Computed values

| Compound | System | Theory | Remark | Result |
|---|---|---|---|---|
| amorphous In-Ga-Zn-O (In:Ga:Zn = 2:1:3) | Zn atom (bonded to 5 O; to 4 O without the defect; 3.44 Å from the defect) at interstitial H (charge -1; as H on metal; nearest metals Ga at 1.6 Å, In at 1.9 Å, Zn at 2.7 Å, Zn at 3.0 Å and Ga at 3.2 Å) | LAK on r2SCAN geometries | such values missed their lab check; a learned potential made the glass; usually not the lowest form at this charge | C_Q(⁶⁷Zn) 13.8 MHz |
| amorphous In-Ga-Zn-O (In:Ga:Zn = 1:3:6) | Zn atom (bonded to 2 O and 1 H; to 3 O without the defect; 1.45 Å from the defect) at an O vacancy holding one H (charge -1; as H on metal; the missing O was bonded to 1 Ga and 3 Zn; nearest metals Zn at 1.5 Å, Ga at 1.7 Å, Zn at 2.0 Å, Zn at 2.3 Å and Ga at 3.4 Å) | r2SCAN meta-GGA | such values missed their lab check; a learned potential made the glass; metals trap two of the electrons, and in HSE06 such forms are almost never as stable as charge +1 | C_Q(⁶⁷Zn) -10.3 MHz; EFG asymmetry parameter η 0.60 |
| amorphous indium zinc oxide with an atomic In:Zn ratio of 1:3 | Zn atom (bonded to 3 O; 3.34 Å from the defect) at interstitial H (charge +1; as a hydroxyl; nearest metals Zn at 2.4 Å, Zn at 2.4 Å, Zn at 2.6 Å, In at 2.6 Å and In at 2.9 Å) | LAK on r2SCAN geometries | such values missed their lab check; a learned potential made the glass | C_Q(⁶⁷Zn) 54.3 MHz |
| amorphous indium zinc oxide with an atomic In:Zn ratio of 1:5 | Zn atom (bonded to 3 O and 1 H; to 5 O without the defect; 1.76 Å from the defect) at an O vacancy holding one H (charge -1; as H on metal; the missing O was bonded to 1 In and 3 Zn; nearest metals Zn at 1.8 Å, Zn at 2.0 Å, Zn at 2.2 Å, In at 2.7 Å and Zn at 3.0 Å) | r2SCAN meta-GGA | such values missed their lab check; a learned potential made the glass; it may ionize in a larger cell; metals trap two of the electrons, and in HSE06 such forms are almost never as stable as charge +1; includes a lasting rearrangement of the glass | C_Q(⁶⁷Zn) -27.8 MHz; EFG asymmetry parameter η 0.15 |
| amorphous In-Ga-Zn-O (In:Ga:Zn = 1:1:2) | Zn atom (bonded to 4 O; 3.92 Å from the defect) at an O vacancy (charge +2; the missing O was bonded to 1 In, 1 Ga and 1 Zn; nearest metals In at 2.2 Å, Ga at 2.3 Å, Zn at 2.4 Å, Zn at 3.2 Å and Zn at 3.3 Å) | LAK on r2SCAN geometries | such values missed their lab check; a learned potential made the glass | C_Q(⁶⁷Zn) 8.4 MHz |
| amorphous In-Zn oxide (In:Zn = 5:1) | Zn atom (bonded to 5 O at 1.99 to 2.39 Å), defect-free, quenched sample 4 | r2SCAN meta-GGA | such values missed their lab check; a learned potential made the glass; the sign means little, as η is near 1 | C_Q(⁶⁷Zn) 16.6 MHz; EFG asymmetry parameter η 0.91 |
| amorphous indium zinc oxide with an atomic In:Zn ratio of 1:1 | Zn atom (bonded to 4 O; 3.99 Å from the defect) at an O vacancy (charge +2; the missing O was bonded to 2 In and 2 Zn; nearest metals In at 2.2 Å, Zn at 2.3 Å, Zn at 2.5 Å, In at 2.7 Å and Zn at 2.9 Å) | LAK on r2SCAN geometries | such values missed their lab check; a learned potential made the glass; includes a lasting rearrangement of the glass | C_Q(⁶⁷Zn) 17.1 MHz |
| amorphous In-Ga-Zn-O (In:Ga:Zn = 3:1:2) | Zn atom (bonded to 5 O; 3.90 Å from the defect) at an O vacancy (charge 0; the missing O was bonded to 3 In and 1 Ga; nearest metals In at 1.5 Å, Ga at 1.8 Å, In at 2.3 Å, In at 2.4 Å and Zn at 3.0 Å) | r2SCAN meta-GGA | such values missed their lab check; a learned potential made the glass; it may ionize in a larger cell; the sign means little, as η is near 1 | C_Q(⁶⁷Zn) -13.9 MHz; EFG asymmetry parameter η 0.99 |
| amorphous In-Ga-Zn-O (In:Ga:Zn = 3:1:1) | Zn atom (neighbours O at 1.89, 1.94, 1.96 and 2.06 Å; nearest metal In at 2.97 Å; 2.29 Å from the defect) at interstitial H (charge +1; as a hydroxyl; nearest metals Zn at 2.3 Å, Zn at 2.5 Å, In at 2.6 Å, In at 2.8 Å and In at 2.8 Å) | HSE06 on r2SCAN geometries | such values missed their lab check; a learned potential made the glass; includes a lasting rearrangement of the glass | C_Q(⁶⁷Zn) 32.6 MHz; EFG asymmetry parameter η 0.64 |
| amorphous In-Ga-Zn-O (In:Ga:Zn = 3:2:1) | Zn atom (bonded to 4 O; 2.91 Å from the defect) at interstitial H (charge +1; as a hydroxyl; nearest metals Ga at 2.4 Å, Zn at 2.5 Å, Ga at 2.8 Å, Zn at 2.9 Å and Ga at 3.1 Å) | HSE06 on r2SCAN geometries | such values missed their lab check; a learned potential made the glass | C_Q(⁶⁷Zn) -22.9 MHz |
| amorphous In-Ga-Zn-O (In:Ga:Zn = 1:4:1) | Zn atom (with a share of the trapped electrons; neighbours O at 1.98 and 2.07 Å; nearest metal Ga at 2.47 Å; 1.25 Å from the defect) at an O vacancy (charge 0; the missing O was bonded to 2 Ga and 1 Zn; nearest metals Zn at 1.3 Å, Ga at 1.5 Å, Ga at 2.9 Å, Ga at 3.2 Å and Ga at 3.3 Å) | LAK on r2SCAN geometries | such values missed their lab check; a learned potential made the glass; the sign means little, as η is near 1 | C_Q(⁶⁷Zn) -33.8 MHz; EFG asymmetry parameter η 0.93 |
| amorphous indium zinc oxide with an atomic In:Zn ratio of 1:2 | Zn atom (bonded to 3 O; to 4 O without the defect; 2.07 Å from the defect) at an O vacancy (charge +2; the missing O was bonded to 3 Zn; nearest metals Zn at 2.1 Å, Zn at 2.2 Å, Zn at 2.8 Å, Zn at 2.8 Å and Zn at 3.2 Å) | LAK on r2SCAN geometries | such values missed their lab check; a learned potential made the glass | C_Q(⁶⁷Zn) 53.0 MHz |
| amorphous gallium zinc oxide with an atomic Ga:Zn ratio of 1:5 | Zn atom (bonded to 5 O; 3.20 Å from the defect) at interstitial H (charge -1; as H on metal; nearest metals Zn at 1.6 Å, Zn at 1.8 Å, Zn at 3.0 Å, Zn at 3.0 Å and Zn at 3.2 Å) | HSE06 on r2SCAN geometries | such values missed their lab check; a learned potential made the glass; usually not the lowest form at this charge | C_Q(⁶⁷Zn) -10.4 MHz |
| amorphous In-Ga-Zn-O (In:Ga:Zn = 10:1:1) | Zn atom (bonded to 4 O at 1.90 to 2.03 Å), pristine structure from quench run 7 | HSE06 on r2SCAN geometries | such values missed their lab check; a learned potential made the glass | C_Q(⁶⁷Zn) 14.2 MHz |
| amorphous In-Ga-Zn oxide (In:Ga:Zn = 5:1:6) | Zn atom (bonded to 5 O; 2.75 Å from the defect) at an O vacancy with one H 2.4 Å away (charge -1; as H on metal; the missing O was bonded to 1 In and 2 Zn; the metals nearest to the vacant site are Zn at 1.5 Å, Zn at 1.6 Å, In at 2.4 Å, Zn at 2.8 Å and Zn at 2.9 Å) | LAK on r2SCAN geometries | such values missed their lab check; a learned potential made the glass; it may ionize in a larger cell; metals trap two of the electrons, and in HSE06 such forms are almost never as stable as charge +1 | C_Q(⁶⁷Zn) 21.7 MHz |
| amorphous In-Ga-Zn oxide (In:Ga:Zn = 1:1:4) | Zn atom (bonded to 4 O; 3.48 Å from the defect) at interstitial H (charge -1; as H on metal; nearest metals Zn at 1.8 Å, Ga at 1.8 Å, Zn at 2.2 Å, Zn at 2.5 Å and Zn at 2.7 Å) | r2SCAN meta-GGA | such values missed their lab check; a learned potential made the glass; usually not the lowest form at this charge; the sign means little, as η is near 1 | C_Q(⁶⁷Zn) -12.9 MHz; EFG asymmetry parameter η 0.91 |